Crystal & Space group & Case & Theory & Remark & Result \\
\hline
a-In-Ga-O (cation ratio In:Ga = 1:2) & - & O atom (bonded to 4 Ga at 1.87 to 2.22 Å), defect-free, quenched sample 7 & r2SCAN & such values missed their lab check; a learned potential made the glass & quadrupole coupling C_Q of ¹⁷O 2.60 MHz; field-gradient asymmetry η 0.29 \\
MoN & Pnma & magnesium diffusion by exchange with a vacancy, on Mo's site, paired with a vacancy of Mo, axes b < c < a & RPBE on r2SCAN geometries & not checked against measurements; the perfect host can distort, which makes this less sure; a structure wasn't relaxed in its final electronic state; activation energies built on it missed their lab check & migration barrier (along [010]) 2.87 eV; upper bound on the migration barrier (within the (100) plane) 2.95 eV; upper bound on the migration barrier (in all three dimensions) 3.40 eV; top of the highest hop in which the guest moves (above the lowest guest-vacancy pair) 1.48 eV \\
interstitial Co in amorphous Nb$_{2}$O$_{5}$ & - & charge 0, mean over cells & r2SCAN & a learned potential made the glass; charge or spin leaves the guest in some cells; an electronic state is unsure & Bader charge of Co (at the transition state of migration) 0.98 e; net spin moment (at the transition state of migration) 2 μB; distance from Co to its nearest atom (at the transition state of migration) 1.93 Å; strain energy of the glass (at the transition state of migration) 1.21 eV \\
Ni$_{2}$Al$_{3}$ & P$\bar{3}$m1 & $\mathrm{I_{i}}$ migration, at rest I takes a site of Al and pushes that atom out, in the fastest direction, along [001], under 1 bar of I2, as if the solution stayed dilute and no compound formed & PBEsol + harmonic transition-state theory on rescaled r2SCAN geometries and vibrations & not checked against measurements; the lowest interstitial has a host atom off its site, which may take a high barrier to reach; in the undisturbed crystal it would dissolve less, bind to vacancies much more strongly and perhaps move faster; one saddle of the network is mostly a move of host atoms, with an assumed prefactor; reaching this path from the most stable site may cost more & log10 of the permeability in atoms/(m s) (100 °C) -49.9; log10 of the permeability in atoms/(m s) (400 °C) -19.9; log10 of the permeability in atoms/(m s) (800 °C) -6.0 \\
the gas-phase insertion SiH2Cl2 + GeH2 → GeH2ClSiH2Cl & - & - & ωB97X-D3(BJ) & - & activation entropy at 298 K and 1 bar (from separated reactants, singlet path) -151.4 J/(mol K); zero-point contribution to the activation enthalpy (from separated reactants, singlet path) 9.4 kJ/mol \\
monoclinic HfO2 & P21/c & La on Hf's site next to Lu on Hf's site, charge -1, spin 1/2, about C1 symmetry, nucleus: Hf with 7 O at 2.03 to 2.30 Å, 3.97 Å from the atom with the most spin & DD-PBE0 on HSE06 geometries & this charge is never the stable one & net spin on the atom (in its Voronoi cell) 0.006 electrons \\
(Ga, P) co-doped monoclinic Hf$_{0.5}$Zr$_{0.5}$O$_{2}$ (P21/c) with 9.38% Ga and 9.38% P on the cation sites & - & stress-free, one quasi-random Hf13Zr13Ga3P3O64 cell & r2SCAN+rVV10 & - & mean Bader charge of Ga 2.01 e; mean Bader charge of Hf 2.72 e; mean Bader charge of Zr 2.68 e; mean Bader charge of P 3.87 e; mean Bader charge of O -1.37 e \\
the reaction Co(CO)3(NO)* → Co(CO)2(NO)* + CO* on Al/Co-terminated CoAl(110) precovered with 2.2 CH3CH(CH2)CH3 per nm² & - & 0.91 nm² cell & rev-vdW-DF2 & the saddle is mainly another motion than the bond's breaking & Co-C distance in the transition state (breaking bond) 1.95 Å; magnitude of the transition state's imaginary frequency (rigid slab) 39 cm-1; net Bader charge on the adsorbate in the transition state -1.72 e; zero-point correction to the forward barrier -0.01 eV \\
grain-boundary diffusion of Al along the (11$\bar{2}$4)[1$\bar{1}$00] symmetric tilt boundary of hcp Ru & - & - & r2SCAN & this method missed its lab check & segregation energy from its most stable site in bulk Ru (negative if bound) -0.51 eV \\
α-cristobalite SiO$_{2}$(101) surface with 4.9 single silanol groups per nm² & - & W atom (in C10H24N3O3W; bonded to 3 N, and to O of the surface) of the adsorbed product of the step O-W(NtBu)2(NMe2)* + O3 → O-W(NtBu)2(NMeCH2-OOOH)* (earlier: W(NtBu)2(NMe2)2 binds at O-H and loses NMe2 as HNMe2), coverage 0.61 per nm² & PBEsol ΔSCF on r2SCAN+rVV10 geometries & not checked against measurements; the product may have lower forms; less sure for a transition metal in a compound & core-level W 4f7/2 binding-energy shift (relative to W bonded to 4 N in gaseous W(NtBu)2(NMe2)2) 1.11 eV \\
a-In-Ga-O (cation ratio In:Ga = 2:1) & - & In atom (bonded to 6 O at 2.10 to 2.56 Å), defect-free, quenched sample 7 & r2SCAN & such values missed their lab check, which had only other elements; a learned potential made the glass; the sign means little, as η is near 1 & quadrupole coupling C_Q of ¹¹⁵In 221 MHz; field-gradient asymmetry η 0.92 \\
TiSi2 & Cmcm & free-standing 4.96 nm thick (010) film, 36 atomic layers, both faces Si-terminated and cut 1.99 Å above the next Ti layer, 300 K, current along [100], by projection on atomic spheres & r2SCAN & - & share of the ballistic conductance (layer 1 from the top, Si) 5.3 %; share of the ballistic conductance (layer 2 from the top, Ti) 7.4 %; share of the ballistic conductance (layer 3 from the top, Si) 0.7 %; share of the ballistic conductance (layer 4 from the top, Si) 0.5 %; share of the ballistic conductance (layer 5 from the top, Ti) 5.6 %; share of the ballistic conductance (layer 6 from the top, Si) 1.1 % \\